Simulation summary

* hydroxylated α-Al2O3(0001), with 15.3 bridging OH per nm², band of the antisymmetric C-H stretch of CH3 bonded to Si (the higher in wavenumber of 2 such; 2 modes per cell) at the reacting site after the step O-H* + O-SiMe2(NMe2)* → (O)2SiMe2* + HNMe2 (earlier: SiMe2(NMe2)2 binds at O-H and loses NMe2 as HNMe2), 1.4 nm² cell: r2SCAN+rVV10 (remark: the product may have lower forms) mean length of the stretching bonds 1.090 Å, Cartesian force constant between the bond's two atoms (along the bond) 30.8 eV/Å²
* clean Si(001)-2×1, band of the C-H stretch of CH bonded to three Si (one mode per cell) at the reacting site after the step AsH3(g) → AsH2* + H* (at the two atoms of one dimer (bare Si and bare C)), 2.4 nm² cell: PBEsol (remark: the product may have lower forms) mean length of the stretching bonds 1.109 Å
* Si0.5Ge0.5(100), with OH on each dimer's Si and H on its Ge, on alternate sides of the row, band of the antisymmetric C-H stretch of CH3 bonded to N (the lower in wavenumber of 2 such; 8 modes per cell) at the reacting site after the step O-H* + Hf(NMe2)4 → O-Hf(NMe2)3* + HNMe2, 1.2 nm² cell: PBEsol (remark: one random arrangement of the alloy; the product may have lower forms) mean length of the stretching bonds 1.111 Å
* β-Si3N4(0001) with 6.0 OH/nm² and 6.0 NH/nm², band of the Si-O stretch of OH bonded to Si (2 modes per cell) at the reacting site before the step O-H* + SiMe3(NMe2) → O-SiMe3* + HNMe2, computational cell 1.5 nm² in area: r2SCAN+rVV10 mean length of the stretching bonds 1.632 Å, Cartesian force constant between the bond's two atoms (along the bond) 26.0 eV/Å²
* Mo(110) with no preadsorbed species, band of the Si-H stretch of SiH bonded to four Mo (one mode per cell) at the reacting site after the step SiH2Cl* → SiH2* + Cl* (earlier: SiH2Cl2 dissociates at its bond to Cl), computational cell 1.1 nm² in area: r2SCAN+rVV10 (remark: the product may have lower forms) mean length of the stretching bonds 1.488 Å, Cartesian force constant between the bond's two atoms (along the bond) 16.6 eV/Å²
* hydroxylated monoclinic HfO2(-111), with 2.3 terminal OH and 2.3 bridging OH per nm², band of the symmetric C-H stretch of CH2 bonded to Al and C (one mode per cell) at the reacting site after the step O-H* + AlEt3 → O-AlEt2* + C2H6, 1.3 nm² cell: rev-vdW-DF2 (remark: the product may have lower forms) mean length of the stretching bonds 1.108 Å
* α-cristobalite SiO2(101) with 4.9 single silanols per nm², band of the O-H stretch of hydrogen-bonded OH bonded to Si (one mode per cell) at the reacting site after the step O-H* + HfCp(NMe2)3 → O-Hf(NMe2)3* + CpH, 1.6 nm² cell: r2SCAN+rVV10 (remark: the product may have lower forms) mean length of the stretching bonds 1.023 Å, Cartesian force constant between the bond's two atoms (along the bond) 25.2 eV/Å², hydrogen-bond length from H to N 1.68 Å
* amorphous InGaZnO4 with 6.9 OH per nm², band of the Ga-O stretch of O bonded to Ga and Si (the higher in wavenumber of 2 such; one mode per cell) at the reacting site after the step O-H* + O-Si(SiCl3)Cl2* → (O)2Si(SiCl3)Cl* + HCl (earlier: Si2Cl6 binds at O-H and loses Cl as HCl; SiCl3 = trichlorosilyl), 1.2 nm² cell: PBEsol (remark: one small patch, and a learned potential made the glass; another conformer than in r2SCAN+rVV10; the product may have lower forms) mean length of the stretching bonds 1.806 Å
* bare Ru(0001), band of the antisymmetric C-H stretch of CH2 bonded to C and Zn (mixed with the antisymmetric C-H stretch of CH3 bonded to C; one mode per cell) at the reacting site before the step ZnEt* → Zn* + Et* (earlier: ZnEt2 dissociates at its bond to Et), 1.0 nm² cell: r2SCAN+rVV10 mean length of the stretching bonds 1.096 Å, Cartesian force constant between the bond's two atoms (along the bond) 29.4 eV/Å², share of the named motion in the band 63 %
* Ir(111) with no preadsorbed species, band of the antisymmetric Si-C stretch of CH3 bonded to Si (mixed with the rock of CH3 bonded to Si; one mode per cell) at the reacting site after the step SiMe3* → SiMe2* + Me* (earlier: SiMe3(NMe2) dissociates at its bond to NMe2), computational cell 1.0 nm² in area: r2SCAN+rVV10 (remark: the product may have lower forms) mean length of the stretching bonds 1.885 Å, Cartesian force constant between the bond's two atoms (along the bond) 13.0 eV/Å², share of the named motion in the band 60 %
* bare hexagonal La2O3(0001), band of the La-O stretch of O bonded to La and Mo (mixed with the Mo-O stretch of O bonded to three La and Mo; the higher in wavenumber of 2 such; one mode per cell) at the reacting site after the step MoO2Cl2 → MoO2Cl* + Cl*, 1.2 nm² cell: rev-vdW-DF2 (remark: the product may have lower forms) mean length of the stretching bonds 2.434 Å
* Co(0001) with no preadsorbed species, band of the Co-S stretch of S bonded to C and three Co (mixed with the motion of the slab's own bonds; the lower in wavenumber of 2 such; one mode per cell) at the reacting site after the step EtSH → SEt* + H* (EtSH dissociates at a bond to H), computational cell 0.8 nm² in area: PBEsol (remark: the product may have lower forms) mean length of the stretching bonds 2.125 Å
* AlN(10-10), with one NH2 on each top Al and one H on each top N, band of the C-C stretch of CH3 bonded to C (mixed with the rock of CH3 bonded to C; the higher in wavenumber of 2 such; 2 modes per cell) at the reacting site after the step N-H* + Hf(NEtMe)4 → N-Hf(NEtMe)3* + HNEtMe, 0.9 nm² cell: rev-vdW-DF2 (remark: the product may have lower forms) mean length of the stretching bonds 1.534 Å
* Cu(111) with no preadsorbed species, band of the Ru-O stretch of O bonded to Ru (one mode per cell) at the reacting site after the step RuO4 → RuO3* + O*, computational cell 0.9 nm² in area: PBEsol (remark: the product may have lower forms) mean length of the stretching bonds 1.665 Å
* SH/H-terminated Ge(100)-(2×1) (one of each per dimer, all SH on the same side of the dimer row), band of the symmetric C-H stretch of CH3 bonded to N (6 modes per cell) at the reacting site after the step S-H* + Hf(NMe2)4 → S-Hf(NMe2)3* + HNMe2, computational cell 1.3 nm² in area: rev-vdW-DF2 (remark: the product may have lower forms) mean length of the stretching bonds 1.109 Å
* clean Si0.25Ge0.75(001)-2×1, band of the Si-C stretch of CH3 bonded to Si (mixed with the wag of SiH2 bonded to C and Si; one mode per cell) at the reacting site after the step SiH3CH3(g) → SiH2CH3* + H* (at the two atoms of one dimer (bare Si and bare Si)), 2.5 nm² cell: rev-vdW-DF2 (remark: the product may have lower forms) mean length of the stretching bonds 1.884 Å